DFT results

Si(100)-(2×1) with every dimer capped by one NH2 and one H, the NH2 groups aligned on one side of the row, C atom (in C5H2F6O2; bonded to 2 C and O) of reacted hexafluoroacetylacetone (enol) (inserted into a surface Si-Si bond), adsorbate coverage of 0.85 per nm²
functional: r2SCAN+rVV10
remark: other products may be lower
shortest C–C bond length: 1.34 Å
C-C bond length (max): 1.51 Å
C-O bond distance: 1.35 Å
height relative to the topmost heavy atom of the surface before adsorption: 1.6 Å

amorphous oxide of In and Zn in the atomic ratio 1:3, H atom (of a hydroxyl; nearest O at 0.974 and 2.13 Å; its O has Zn at 2.07 Å (which has 4 O), In at 2.22 Å (6 O), In at 2.35 Å (6 O)) at interstitial H (charge +1; as a hydroxyl; nearest metals Zn at 2.4 Å, In at 2.5 Å, Zn at 2.5 Å, In at 2.6 Å and Zn at 3.0 Å)
functional: HSE06 on r2SCAN geometries
remark: such values missed their lab check, which had only other elements; a learned potential made the glass
quadrupolar coupling C_Q(²H): 0.280 MHz
asymmetry parameter of the nuclear quadrupole interaction: 0.02

polar o-HfO2 with 12.5% of the cations replaced by Al and 3.12% of the O sites left vacant as compensation, (001)-oriented film at 0% biaxial strain, single Hf28Al4O62 special quasirandom structure, lowest unconstrained polarization-switching path found for 32 formula units
functional: HSE06 on r2SCAN+rVV10 geometries
remark: not checked against measurements; a more distorted form of the stress-free polar phase is lower
ferroelectric switching barrier: 1.4 meV per formula unit

interstitial C defect in the near-interface region of an Al2O3/4H-SiC(0001) stack, 5.4 Å into 4H-SiC from interface 2, C face (000-1) of 4H-SiC against Al2O3, bonded to 1 C + 2 Si at charge +2 and to 4 Si at charge -2
functional: HSE
remark: one site in one model
total spin moment in charge state 0: 2 μB
closest-neighbor bond length of the C atom, to another C, charge state 0: 1.363 Å
IAO charge on the carbon atom (q = 0): -0.61 e
largest Hirshfeld-projected spin on any one atom, an C atom, charge state 0: 0.54 μB

surface reaction MoO(OH)Cl2* → MoOCl2* + OH* on tetragonal MoSi2(110) (Mo/Si termination)
functional: harmonic transition-state theory on RPBE//rev-vdW-DF2
base-10 logarithm of the forward reaction rate constant in s⁻¹ at 200 °C: 2.9
base-10 logarithm of the forward reaction rate constant in s⁻¹ at 300 °C: 4.5
base-10 logarithm of the forward reaction rate constant in s⁻¹ at 400 °C: 5.6
log10 of the backward rate constant in site⁻¹ s⁻¹ at 300 °C and unit coverages: 7.0

amorphous HfO2 on amorphous InGa3Zn2O8, added F atom (bonded to 3 Hf at 2.20 to 2.31 Å; 2.1 Å into the amorphous HfO2 from the interface) at an O vacancy with added 2 F (charge +2; 1.5 Å into the amorphous HfO2 from the interface) in a stack
functional: r2SCAN ΔSCF on HSE06 geometries
remark: atoms' shifts narrowly missed their lab check; one small model of the interface; includes a wider rearrangement of the stack
core-level F 1s binding energy (on a scale that puts the mean O 1s line of the amorphous HfO2 at 531 eV, calibrated to one measured line of each element): 686.77 eV

silylated α-cristobalite SiO2(101) (OSiMe3 coverage 2.4 nm⁻², OH coverage 2.4 nm⁻²), gain peak (mostly the umbrella of CH3 bonded to Si) in the infrared difference spectrum (after less before, reacting groups only, field normal to the surface, 20 cm-1 line width) of the step O-H* + SiMe3(NMe2) → O-SiMe3* + HNMe2, A_cell = 1.6 nm²
functional: r2SCAN+rVV10
remark: such values missed their lab check in r2SCAN+rVV10; one of several forms of this termination; the product may have lower forms
vibrational frequency in the harmonic approximation: 1263 cm^-1

first saddle point for aqueous H2O2 cleaving the Hf-O bond of Hf(OH)F2-OHf(OH)3 (cluster model for HfO2), with the O-O bond of H2O2 unbroken, 3 further explicit waters, etchant at 1 mol/L, a path on which the metal first binds the new group; at this point: Hf-O forms
functional: ωB97M-V/SMD//B3LYP-D4
Hf–O(leaving group) Wiberg bond index: 0.54
IAO charge on the central Hf atom: 1.90 e
net atomic charge of the leaving O from IAO population analysis: -0.81 e
Wiberg bond order of the Hf–O bond being formed: 0.09

AbbA/CaaC/AccA/CbbC-stacked 4-layer GaSe, stacking written from the bottom layer up, anion sites capitalized
functional: rev-vdW-DF2
remark: not checked against measurements
electrostatic potential offset of layer 2 relative to layer 1 (averaged over each layer's atoms, layers labelled from the bottom): 37.9 mV
electrostatic potential offset of layer 3 relative to layer 2 (averaged over each layer's atoms, layers labelled from the bottom): 0.0 mV
electrostatic potential offset of layer 4 relative to layer 3 (averaged over each layer's atoms, layers labelled from the bottom): -37.9 mV

amorphous ZrO2 network, reaction Zr-O + H2S → Zr-SH + H-O of one molecule with one Zr-O bond, breaking one 2.01 Å bond, chosen for its low saddle-point energy, between an attacked Zr with 6 O ligands and a leaving O linking 3 Zr at 99° and 151° to the bond
functional: rev-vdW-DF2 on r2SCAN+rVV10 geometries
remark: barely checked against measurements; a learned potential made the glass; other bonds change too; probably about 0.2 eV too low, to judge by coupled cluster on molecules; the search is unsure in glasses with a metal; the highest of 2 saddles; the attacked bond doesn't fully break; a higher saddle may lie on the way
relative TS energy ΔETS (w.r.t. the gas-phase reactant and guest-free glass): 1.22 eV

cubic Ni3Al [Pm-3m, No. 221], L1₂, sheared along [11-2] on (111), normal and other shear stresses relaxed
functional: GGA-PBEsol
strain energy at 1.4% shear strain: 0.4 meV/atom
strain energy at 3.5% shear strain: 2.6 meV/atom
strain energy at 7% shear strain: 9.3 meV/atom
strain energy at 10.5% shear strain: 18.4 meV/atom

ligand exchange in water (C2H7NO + [Ir(H2O)6]³⁺ ⇌ [Ir(C2H7NO)(H2O)4]³⁺ + 2 H2O), ligand, in any protonation state: ethanolamine
functional: PBE0-D3(BJ)/SMD//B3LYP-D4 with 12 explicit outer waters
remark: the same calculation in ωB97M-V/SMD missed its lab check; the method's mean absolute error on like measurements is 3.3 log units
log K for binding at 25 °C: 12.4